Calculated properties

With r2SCAN, we obtain for indium interstitial in amorphous W50Si20N30 (atom relaxed after insertion at the largest voids, unweighted mean over sites) (remark: not checked against measurements; a learned potential made the glass; an estimate, as the glass settled further at some sites; the glass settled further at some sites) a solution energy relative to bulk In of 1.18 eV.
Calculations on the reaction Si-H* + Al2Me6 → Si-Al2Me5* + CH4 (ligand exchange on a hydrogen-ended surface) on H-saturated Si(100)-2×1 (two H per dimer, one on each Si) (slab area 1.18 nm² per cell) with HSE06-D3(BJ)//r2SCAN+rVV10 with a ωB97M-V cluster correction (remark: not checked against measurements) yield an activation energy from the adsorbed state of 1.88 eV, a ΔE‡ relative to separated reactants of 1.28 eV, a reverse barrier height measured from the adsorbed product state of 2.34 eV and an overall kinetic barrier (largest E_later − E_earlier over all pairs of states, counting desorption) of 1.88 eV.
Calculations on the second intermediate in the aqueous oxidation of the Si-H bond of SiF3-H by ClO⁻ (3 further explicit waters, etchant at 1 mol/L, multistep oxidation; at this point: adduct) with ωB97M-V/SMD//B3LYP-D4 yield a Si-H WBO (bond to leaving group) of 0.78, a central Si atomic charge (IAO) of 1.71 e and an IAO partial charge of the leaving hydrogen atom of -0.30 e.
With PW6B95-D3(BJ)//ωB97X-D3(BJ), we obtain for the homogeneous gas-phase protolytic reaction between RuO(OH)F3 and H2O producing RuO(OH)2F2 and HF (remark: the same calculation in ωB97M-V missed its lab check on transition metals' reaction enthalpies) a ΔH of reaction at 298 K of -30.5 kJ/mol.
With binary-encounter-Bethe (BEB) theory on G0W0 levels//ωB97X-D3(BJ), we obtain for gaseous SrH (name: strontium monohydride) (remark: not checked against measurements) a peak position of the electron-impact ionization cross section of 29 eV.
Calculations on a dangling bond of N3≡Ga• type near the SiO2 interface with both polar faces of Al0.25Ga0.75N (0.6 Å into the Al0.25Ga0.75N from interface 1, the metal face, (0001), of Al0.25Ga0.75N against SiO2, total charge 0, reaction: among the atoms of Ga• + HF, a step that breaks F-H and forms Al-F and O-H) with LC-ωPBE (remark: one path at one site in one model; an end point may not be fully relaxed; the start is hardly a minimum; the path dips below its end; not checked against measurements) yield a reaction energy, ΔE of -1.15 eV.
With r2SCAN+rVV10, we obtain for RuCp2 adsorbed on diamond(111), with one H on each top C atom (molecular adsorption, coverage 1.14 nm⁻²) a minimum nonbonded H(ads)···H(surf) distance of 2.25 Å.
Calculations on F on the O site complexed with Al on the Ge site in α-quartz germanium dioxide (charge +1, spin 1/2, about C1 symmetry, nucleus: F with 1 Al at 1.77 Å and 1 Ge at 1.88 Å, part of the defect, 2.87 Å from the atom with the most spin) with HSE06 (remark: HSE06, which gave the structure, may spread the hole too far) yield a local spin population from Voronoi analysis of -0.001 electrons.
With RPBE//rev-vdW-DF2, we obtain for the reaction H2* → 2 H* on Al-terminated D023-ZrAl3(110) (remark: not checked against measurements) a ΔE_rxn (species adsorbed separately) of -0.38 eV.
Calculations on a C atom (bonded to H, 2 C and Zr; one of 5 alike) of intact adsorbed ZrCp(NMe2)3 on clean m-HfO2(-111) (adsorbate coverage of 0.76 per nm²) with r2SCAN ΔSCF on r2SCAN+rVV10 geometries (remark: not checked against measurements) yield a C 1s binding energy shift with respect to C bonded to H, 2 C and Zr in the free CpZr(NMe2)3 molecule of -0.07 eV, an initial-state part of the C 1s shift (relative to C bonded to H, 2 C and Zr in gaseous ZrCp(NMe2)3) of 0.84 eV and a final-state (screening) part of the C 1s shift (relative to C bonded to H, 2 C and Zr in gaseous ZrCp(NMe2)3) of -0.91 eV.
With HISS, we obtain for a Si vacancy near the interface of SiO2 on the (1-100) face of 4H-SiC (5.5 Å past interface 1 into 4H-SiC, position bonded to 4 carbon atoms) (remark: one site in one model; the same calculation in HSE06 missed its lab check) an effective U for charge state -2 of 0.40 eV and an effective U for charge state -3 of 0.50 eV.
With HSE06 on r2SCAN geometries, we obtain for an In atom (bonded to 6 O; 2.98 Å from the defect) at interstitial H (charge +1; as a hydroxyl; nearest metals In at 2.5 Å, In at 2.6 Å, Ga at 2.6 Å, In at 3.0 Å and In at 3.3 Å) in amorphous InGaO_x (In/Ga = 2/1) (remark: such values missed their lab check, which had only other elements; a learned potential made the glass) a QCC C_Q for In-115 of 281 MHz.
Calculations on an O atom (bonded to 1 In, 1 Ga and 2 Zn; 2.98 Å from the defect) at an O vacancy with one H 3.0 Å away (charge -1; as H on metal; the missing O was bonded to 2 In and 1 Zn; the metals nearest to the vacant site are In at 1.4 Å, In at 2.4 Å, Zn at 2.6 Å, Ga at 3.1 Å and In at 3.7 Å) in low-density amorphous InGaZnO4 (4.75 g/cm³) with LAK on r2SCAN geometries (remark: such values missed their lab check; a learned potential made the glass; metals trap two of the electrons, and in HSE06 such forms are almost never as stable as charge +1) yield a ¹⁷O quadrupolar coupling constant C_Q of 2.22 MHz.
With HSE06, we obtain for La on the Ca site complexed with La on the Ca site in cubic calcium fluoride (Fm-3m) (most stable geometry for each charge state) (remark: the spin is unsure; the supercell may bias an open shell's anisotropy; not checked against measurements) a formation energy change ΔE_form of the defect in charge state 0 for a -1.5% hydrostatic change in cell volume of 187 meV, a formation energy change ΔE_form of the defect in charge state 0 for a +1.5% hydrostatic change in cell volume of -178 meV, an E_f(ε) − E_f(0) for charge state q = 0, biaxial strain ε = -2% in the (001) plane, most favorable orientation of 207 meV, an E_f(ε) − E_f(0) for charge state q = 0, biaxial strain ε = +2% in the (001) plane, most favorable orientation of -426 meV, a strain-induced shift in formation energy for the lowest-energy defect orientation, uniaxial stress along [110], -1% strain, q = 0 of -4 meV and a strain-induced shift in formation energy for the lowest-energy defect orientation, uniaxial stress along [110], +1% strain, q = 0 of -56 meV.
With ωB97X-D3(BJ), we obtain for gaseous Pt((CH3)3CNH)(acac) (acac: acetylacetonate) a dipole moment μ of 1.00 D.
Calculations on S diffusion along the coincidence interface of Ir(111) with N-terminated wurtzite AlN(000-1) (4:3 heterointerface supercell, azimuthal angle 30°, misfit strain of 1% and 1% accommodated in AlN) with PBEsol (remark: the same calculation in r2SCAN missed its lab check; an idealized interface) yield a sum of migration energy along [-101] and any defect formation energy of 1.78 eV, a sum of migration energy along [1-21] and any defect formation energy of 1.78 eV, a minimum activation energy over directions, referenced to bulk diffusion of -1.23 eV and an activation energy in the easiest direction minus the bulk value, plus the segregation energy of -3.84 eV.
With TASK, we obtain for V_Ga near the Al2SiO5/(0001)-oriented GaN interface (6.1 Å deep in GaN from interface 1, the Ga-polar (0001) face of GaN in contact with Al2SiO5, 4-fold N coordinated) (remark: one site in one model; the defect moves or rebonds away from this site; not converged with the cell's size; a broken-symmetry spin state; the same calculation in HSE06 missed its lab check) an effective U for charge state +2 of 0.08 eV.
With HSE06, we obtain for Rh on Ga's site in luzonite Ga3AlAs4 (P-43m) (an ordered alloy, with the pure elements as reservoirs) (remark: a hybrid suits this metal reservoir poorly; not checked against measurements) a midgap formation energy of 1.67 eV, a defect charge state q (EF at midgap) of -1 e, a charge-state +2 formation energy (EF at the VB maximum) of 1.30 eV, a charge-state +1 formation energy (EF at the VB maximum) of 1.34 eV, a charge-state 0 formation energy (EF at the VB maximum) of 1.74 eV and a charge-state -1 formation energy (EF at the VB maximum) of 2.51 eV.
With optB88-vdW on rev-vdW-DF2 geometries, we obtain for an ordered monolayer of the alkyne C14H26 (R-C≡CH → RCC* + ½ H2, R = dodecyl) on bare Rh(111) surface (4.02 molecules/nm², 1 per cell) (remark: not checked against measurements) a reaction energy per molecule relative to the uncoated surface and gas-phase molecules (negative = favorable) of -3.23 eV.
Calculations on a struck Ga lattice atom in cubic gallium antimonide (F-43m) (primary knock-on atom with 4 bonds to Sb, given 15.7 eV of kinetic energy along [-1 -0.72 0.65], 11° from head-on with a bonded neighbor, aimed 0.5 Å wide of the Sb atom 2.6 Å ahead, one 144-atom simulation at 0 K) with RPBE on r2SCAN geometries (remark: not checked against measurements) yield a stored energy E_stored of the displacement damage after structural relaxation of 4.85 eV.
Calculations on an O atom (bonded to 3 In and 1 Zn; 3.58 Å from the defect) at an O vacancy holding two H (charge 0; as two H on metals; the missing O was bonded to 1 In and 3 Zn; nearest metals In at 2.0 Å, Zn at 2.1 Å, Zn at 2.1 Å, Zn at 2.3 Å and In at 3.3 Å) in amorphous In-Zn oxide (In:Zn = 1:3) with HSE06 on r2SCAN geometries (remark: such values missed their lab check; a learned potential made the glass) yield a ¹⁷O quadrupolar coupling constant C_Q of 4.10 MHz.
Calculations on N on the O site complexed with N on the O site in monoclinic zirconia (charge +3, spin 1/2, on the O site with 3 Zr at a mean 2.09 Å and the O site with 3 Zr at a mean 2.09 Å, about C1 symmetry, nucleus: Zr with 6 O at 2.04 to 2.26 Å and 1 N at 2.49 Å, 2.49 Å from the atom with the most spin) with PBEsol on HSE06 geometries (remark: the isotropic part lacks core polarization) yield an anisotropic component (A∥ − A_iso)/2 of the ⁹¹Zr hyperfine tensor of -3.34 MHz.
With r2SCAN, we obtain for hexagonal Ti2AlN (P63/mmc) (MAX phase, shear on the (0001) plane in the [1-100] direction, all other stress components relaxed) a change in volume when sheared to 1.4% strain of 0.0 %, a change in volume when sheared to 3.5% strain of 0.1 %, a change in volume when sheared to 7% strain of 0.4 %, a change in volume when sheared to 10.5% strain of 0.8 %, a change in volume when sheared to 12.2% strain of 1.1 % and a change in volume when sheared to 12.7% strain of 1.1 %.
With LDA + Kubo-Greenwood on PBEsol geometries, we obtain for randomly placed Cl atoms on W sites in W (Im-3m) (3.0 per 100 lattice sites, atoms at rest, averaged over directions) (remark: spin-orbit coupling, which is left out, would probably raise it) a residual resistivity ρ0 of 34.3 μΩ cm and a residual resistivity per unit defect concentration of 11 μΩ cm per % of sites.
Calculations on P on the Te site in zinc-blende cadmium telluride (chemical potentials referenced to the elemental phases) with r2SCAN+rVV10 with HSE06 band edges (remark: not checked against measurements) yield a midgap formation energy of 1.29 eV and a defect charge state q (EF at midgap) of -1 e.
With RPBE on r2SCAN geometries, we obtain for a Zn interstitial in tetragonal Nb4N3 (I4/mmm) (remark: not checked against measurements) a solution energy of Zn relative to bulk Zn of 3.68 eV.
Calculations on Rh on the Ti site in tetragonal titanium trialuminide (I4/mmm) (rich limits from the elemental reference phases or the onset of spontaneous vacancy formation, neglecting secondary compound phases) with optB86b-vdW on r2SCAN geometries (remark: not checked against measurements) yield a solution energy of Rh under Ti-rich conditions, relative to bulk Rh of -0.09 eV and a solution energy of Rh under Al-rich conditions, relative to bulk Rh of -1.70 eV.
Calculations on the reaction Al(N(CH3)2)3* → Al(N(CH3)2)2* + N(CH3)2* on Al/Ni-terminated NiAl(110) precovered with 4.3 N(CH3)2 per nm² (cell cross-section 1.64 nm^2) with optB88-vdW//rev-vdW-DF2 (remark: the same calculation in rev-vdW-DF2 missed its lab check on clean surfaces' barriers; the barrier may be far too high, as the path may not begin at the reactant's lowest pose; the saddle has no imaginary mode on a rigid slab; the layer rearranges into a higher form than its reference, and a lower one may exist; the search may have missed a lower arrangement of the layer) yield an activation energy from the adsorbed reactant of 2.38 eV and an ETS relative to the gas-phase reactant of 1.49 eV.
With rev-vdW-DF2 on r2SCAN+rVV10 geometries, we obtain for one Ar atom in TiSi2O6 (amorphous) (at one cell's bottleneck, in a ring of 2 Ti, 4 Si and 6 O atoms, centred 1.86 Å from the nearest atom of the undisturbed glass, closest contact Ar to O 2.66 Å) (remark: not checked against measurements; a learned potential made the glass) an overall permeation barrier along the optimal minimum-energy path (MEP) through the glass, referenced to the isolated gas species of 1.39 eV and an ETS − E_min for diffusion (TS: highest point of the easiest path through the glass, min: lowest-energy site) of 1.60 eV.
Calculations on (La, W) co-doped rutile TiO2 with 2 La and 1 W on Ti sites in 16 formula units (most stable configuration found, cell and ions fully relaxed, P1 symmetry, ideal rutile axes (a ≤ b)) with LDA (remark: not checked against measurements; the rutile cell is partly reconstructed; the rutile cell can't hold a distortion that may lower it) yield a unit-cell edge length a of 4.707 Å, a unit cell parameter b of 4.709 Å, a c-axis length of 3.079 Å, a volume per f.u. of 33.91 Å3 and a largest cell-angle deviation Δθ_max from 90° of 4.8 deg.
Calculations on Sr- and Mo-codoped o-HfO2 (Pca2₁), Sr at 3.12% and Mo at 3.12% of the cation sublattice (stress-free, single Hf30SrMoO64 special quasirandom structure, collective polarization reversal through the Pbcm intermediate with oxygen crossing the cation planes) with PBEsol (remark: the same calculation in r2SCAN+rVV10 missed its lab check; real films switch at far lower fields) yield an Ec,int from the path's maximum slope, forward direction of 18.3 MV/cm and a backward intrinsic coercive field (maximum-slope estimate from the switching path) of 20.0 MV/cm.
With r2SCAN+rVV10, we obtain for the etch step *Al + *OH + HCl(g) → *Al-Cl + H2O(g) (HCl turning OH into H2O; once the site has reacted with 1 HCl) on bare α-Al2O3(1-102) slab (supercell cross-section 1.22 nm²) (remark: the saddle covers only a later part of the step; charges from the smooth valence density) a Bader charge of the reacting O atom at the transition state of -1.52 e, a Bader charge of the reacting Cl atom at the transition state of -0.40 e and a Bader charge of the reacting H atom at the transition state of 0.39 e.